formula  symmetry  case  theory  remark  result
Cu2CdSiS4(1 0 0) surface  I-42m  10.8 Å film  r2SCAN  -  E_surf 0.90 J/m2
Na2SrO2  P-3m1  -  PBEsol  -  mean atomic volume 15.0 Å3/atom
CuFeCl3Br  P1  neutral Cl monovacancy (site 3 of 3), 24-atom cell  HSE06  -  calculated energy separation between the highest filled and lowest empty states 1.395 eV; total magnetization of the cell 1 μB; maximum site-projected spin moment 3.963 μB
In4GaAs2N3  C2/m  -  SCAN+rVV10  -  density of states N(E) averaged over approximately E_F ± 0.4 eV 0.198 states/eV per atom
Hg2Zn5Te7  R3m  neutral Hg vacancy (site 1 of 2), 42-atom cell  r2SCAN  -  mean outward relaxation of the nearest neighbours around the defect -0.327 angstrom; greatest distance moved by any host atom 0.377 angstrom
M-type lutetium tantalate  -  substitutional Pd impurity at the Lu site, 1 in 4  PBEsol  -  ΔE_sub 10.30 eV
Mo3Al2C  P4132  Cd substituting for Al, 1 in 8  PET-MAD-S 1.6 (machine-learned potential)  -  ΔE_sub 1.44 eV
Cs2CuBrCl6(1 0 0) surface  I4/mmm  11.2 Å film  r2SCAN  -  calculated smallest valence-to-conduction band gap at the same k-point 0.679 eV
MoMn2B4(1 0 0) surface  Immm  6.0 Å film  HISS  -  calculated energy gap 0.00 eV
FeIr3Ga2  P4/mmm  -  r2SCAN  doubtful: it includes the strain energy of another functional's geometry  enthalpy of formation -0.37 eV per atom
VMnFeCo  F-43m  Ni substituting for Mn, 1 in 8  PBEsol  doubtful  density of states N(E) averaged over approximately E_F ± 0.4 eV 0.806 states/eV per atom; spin polarisation in the vicinity of the Fermi level -24.29 %; total magnetization of the cell 35.24 μB; maximum site-projected spin moment 2.116 μB
PtNi3Ge2  P4mm  -  HISS  -  bulk modulus B 206 GPa
Tl3PO4  P63  Sn substituting for P, 1 in 4  r2SCAN  -  ΔE_sub 6.25 eV
Co3Ni2Cu3  R3m  Mn substituting for Co (next to 9 Co and 3 Cu), 8.33% Mn  PBEsol  -  density of states N(E) averaged over approximately E_F ± 0.4 eV 1.061 states/eV per atom; spin polarisation in the vicinity of the Fermi level -36.70 %; total magnetization of the cell 21.67 μB; maximum site-projected spin moment 2.566 μB
Ca2BiF  P21/c  -  HSE06  -  enthalpy of formation -2.14 eV per atom
Ti2Pt2Pd  P4/mbm  -  HSE06  -  density of states N(E) averaged over approximately E_F ± 0.2 eV 0.245 states/eV per atom
Hf6Te7Se5  Pm  -  r2SCAN+D3(BJ)  -  enthalpy of formation -1.21 eV per atom
VMo2NbSe8  P-6m2  neutral H interstitial, 36-atom cell, from the pure elements  r2SCAN+rVV10  -  defect formation energy 0.08 eV
SrBiO3  R3  -  PBEsol  -  enthalpy of formation -1.91 eV per atom
tetragonal silver thiogallate  -  substitutional Ru impurity at the Ga site, 1 in 10  r2SCAN+D3(BJ)  -  total magnetization of the cell 1 μB; maximum site-projected spin moment 0.602 μB
CaGa3Al  I4mm  -  PBEsol  -  density of states N(E) averaged over approximately E_F ± 0.4 eV 0.254 states/eV per atom
magnesium iodide (MgI2)  R-3m  freestanding sheet, 2 layers  optB86b-vdW  -  ionization energy 6.54 eV
Hg2Zn3Te5  R3m  (11-20) surface, 8.8 Å film  r2SCAN  -  ionization energy 5.34 eV
ordered In0.8Ga0.2As0.4Sb0.6(1 0 0) surface  Imm2  8.9 Å film  r2SCAN+D3(BJ)  -  EA 3.92 eV